Calculated properties

B2GP-PLYP-D3(BJ)//ωB97X-D3(BJ) run on gaseous EtNH2, name: ethylamine finished: vertical IE = 9.46 eV, adiabatic IE = 8.73 eV
LDA run on AbA/CaC/AcA polytype of 3-layer WSe2, stacking written from the bottom layer up, anion sites capitalized (remark: not checked against measurements) finished: interlayer spacing between layers 1 and 2 from the bottom (nearest atomic planes) = 3.085 Å, interlayer spacing between layers 2 and 3 from the bottom (nearest atomic planes) = 3.067 Å
rev-vdW-DF2 run on MoO(C2H5)F3* → MoOF3* + C2H5* on Mo(110) (remark: this method missed its lab check) finished: barrier height from the adsorbed reactant to the transition state = 0.48 eV
LDA run on polar orthorhombic ZrO2 (space group 29) with cation-site Al at 6.25% and compensating O vacancies on 1.56% of the O sublattice, (001) film, equibiaxial strain +2%, one SQS realization, cell contents Zr30Al2O63 (remark: not checked against measurements) finished: average low-frequency dielectric constant at constant strain = 29.8, εzz^S (static, z along the film normal) = 35.8, tr(ε∞)/3 = 5.36, κ along the long axis a (static, fixed strain) = 22.0, εb at fixed strain (static) = 31.5, low-frequency dielectric constant along [001], the polar axis, at constant strain = 35.8
RPBE run on NiSi2 in Fm-3m, Si on Ni's site (remark: not checked against measurements) finished: isotropic elastic dipole (positive for lattice expansion) = 8.0 eV
PBEsol on r2SCAN+rVV10 geometries run on unsupported (100) nanosheet comprising 6 cationic layers of orthorhombic Pca21-ZrO2, polar c axis, -1.5% in-plane biaxial strain, unpassivated (remark: not checked against measurements) finished: surface formation energy (mean of both faces, relative to the equally strained crystal) = 1.48 J/m2, total energy referenced to the zero-strain bulk monoclinic phase (space group P21/c) = 449.7 meV per cation, energy of the equally strained parent crystal relative to the unstrained bulk monoclinic (P21/c) phase = 65.0 meV per cation, size of the vacuum-level shift from one face to the other = 0.00 eV
RPBE//rev-vdW-DF2 run on decomposition of surface-bound HCHO to surface-bound CH2 and oxygen adatom on Ir(211) finished: barrier height from the adsorbed reactant to the transition state = 0.91 eV, Ea,app (from the gas-phase reactant) = -0.29 eV
r2SCAN-D4//ωB97X-D3(BJ) run on splitting of a free CFClI2 molecule into neutral CFI2 and Cl fragments (remark: not checked against measurements) finished: bond dissociation energy (BDE) at 0 K = 2.94 eV
RPBE//r2SCAN+rVV10 run on Ru(0001) with 1.0 Cl per nm² on its terrace, etch step *RuCl + *Cl → RuCl2(g) (the Ru is an adatom, and takes Cl from the terrace), 1.01 nm² cell (remark: not checked against measurements) finished: reaction energy excluding product desorption = 0.35 eV
r2SCAN+rVV10 run on Si(111):H with one H on every top-layer Si atom, plus 5.2 adsorbed H per nm², removal of one surface atom as SiH4(g), surface area of 1.15 nm² per cell (remark: not checked against measurements; a rebuilt layer, which a real surface needn't reach; an upper bound) finished: energy required for removal at the least strongly held site found, any ligands being taken from the surface = 2.44 eV
r2SCAN+rVV10 run on gaseous tris(ethylcyclopentadienyl)yttrium (Y(EtCp)3), C atom (bonded to 3 H and C; one of 3 alike), isolated molecular species finished: distance from C to its nearest bonded H neighbour = 1.09 Å, largest bonded C–H distance = 1.10 Å, internuclear distance of the carbon-carbon bond = 1.53 Å
TASK run on O vacancy with added 2 H near the interface of SiO2 on the polar faces of 4H-SiC, 0.9 Å into the amorphous SiO2 from interface 1, the Si face (0001) of 4H-SiC against SiO2 (remark: one site in one model; the passivant doesn't stay bonded at the defect; the same calculation in HSE06 missed its lab check) finished: (+2/0) charge transition level above the VBM of 4H-SiC = 0.47 eV